Simulation summary

r2SCAN predicts that tetragonal FNbO in P4/mmm has a V/N of 15.4 Å3/atom. r2SCAN+U+rVV10 predicts that monoclinic Br₂Fe₁₀H₂O₁₅ in C2 has a V/N of 13.5 Å3/atom. r2SCAN predicts that orthorhombic Nd₂Se₃ (neodymium(III) selenide) in Pnma (NSP calculation) has a V/N of 26.9 Å3/atom. r2SCAN gives hexagonal Fe₃Sb in P6₃/mmc a V/N of 14.4 Å3/atom. r2SCAN+rVV10 predicts that tetragonal CuGe₂InP₄ in I-4 has a V/N of 20.4 Å3/atom. HSE06 gives triclinic AsGe₂MnO₈ in P1 a V/N of 15.7 Å3/atom. r2SCAN gives tetragonal Mn₂O₃S₂Y₂ in I4/mmm a V/N of 15.5 Å3/atom. r2SCAN gives FePd2 in Cmmm a V/N of 14.2 Å3/atom. r2SCAN predicts that triclinic Ag₂BaO₈Te₂ in P1 has a V/N of 15.8 Å3/atom. r2SCAN+rVV10 gives orthorhombic N₂O₇W in Imm2 a V/N of 14.0 Å3/atom. r2SCAN+U gives triclinic Fe₃Mo₂O₁₂Ta₂ in P1 a V/N of 11.7 Å3/atom. r2SCAN+U predicts that triclinic MoO₄P in P-1 has a V/N of 11.5 Å3/atom.